Simulation summary

HfZr2NbN4 (R-3m), (11-20) surface, 8.0 Å film
functional: PBEsol
surface energy per unit area: 2.87 J m⁻²

Al₃PdCa₂ (No. 194), substitutional strontium on the calcium site (Sr(Ca)), 1 in 12
functional: HSE06
substitution energy: 0.49 eV

TiTaNi2Si2 (Amm2)
functional: HSE06
remark: doubtful: it includes the strain energy of another functional's geometry
formation energy: -0.37 eV/atom

Mg₃Ba₂Si₄ (No. 2)
functional: r2SCAN
lattice parameter a: 4.630 Å
unit-cell edge length b: 6.470 Å
lattice parameter c: 15.68 Å

Ag2Cu7 (R-3)
functional: r2SCAN
V/N: 12.9 Å^3/atom

Nb₂Si₃C₅ (No. 156)
functional: PBEsol
density of states within about 0.4 eV of the Fermi energy: 0.346 states/eV per atom

CuZn₃S₄ (No. 215)
functional: PBEsol
density: 4.322 g/cm3
average nearest-neighbor distance ⟨dNN⟩: 2.276 Å
lattice parameter a: 5.302 Å
mean interatomic distance between zinc and its 4 nearest neighbouring atoms: 2.310 Å
mean interatomic distance between copper and its 4 nearest neighbouring atoms: 2.255 Å

AlAu (No. 129)
functional: PBEsol
V/N: 16.5 Å^3/atom

AlZnIr₂ (No. 225)
functional: r2SCAN+SOC
density of states within about 0.2 eV of the Fermi energy: 0.255 states/eV per atom
average Fermi velocity: 9.011 10⁵ m/s

GaNbZr (No. 139), (100) slab, 9.6 Å film
functional: HSE06
density of states within about 0.2 eV of the Fermi energy: 0.754 states/eV per atom

Sr2CuSi2O7 (P-421m)
functional: TASK
theoretical E_LUMO − E_HOMO: 0.813 eV

Cu2ZnSnS4 (I-4), Hf substituting for Zn, 1 in 5
functional: MACE-MPA-0 (machine-learned potential)
substitution energy: -1.02 eV